Calculated properties

* SiSn (space group I-4m2): PBE lowest optical phonon frequency at Γ (imaginary shown as negative) 46.86 cm-1
* TiNbAl6 (space group Cmmm): PBEsol density of states within about 0.2 eV of the Fermi energy 0.314 states/eV per atom
* La2CuGa (space group P4/mmm): MACE-MPA-0 (machine-learned potential) arithmetic mean of the Voigt and Reuss shear moduli 20.49 GPa, VRH-averaged elastic modulus E 53.83 GPa, C11 67.75 GPa, C12 33.97 GPa, C13 41.67 GPa, C33 63.89 GPa
* MnFeNi6 (space group Fm-3m): PET-OMat-S (machine-learned potential) polycrystalline P-wave velocity 5.986 km/s, transverse wave speed cT in a polycrystalline solid 3.278 km/s, Debye temperature from elastic wave velocities 487.0 K
* ScGe2SbTe5 (space group P3m1): PBEsol electron effective mass 0.25 m_e
* cubic BaTiO3 (space group Pm-3m), +1% uniaxial strain along [110]: r2SCAN elastic strain energy 1.178 meV/atom, uniaxial stress (+ tensile, − compressive) 2.945 GPa
* silicon carbide (space group C2/m): PBE (remark: doubtful: it includes the strain energy of another functional's geometry) E_f 0.44 eV atom⁻¹ [experiment: SiC (cubic, beta, F-43m): formation enthalpy = -65.3 kJ/mol (298.15 K)]
* MgZnO2 (space group P3m1), P3m1 order with 50% unlike pairs: rigid-ion Morse (force field) V/N 11.8 Å^3/atom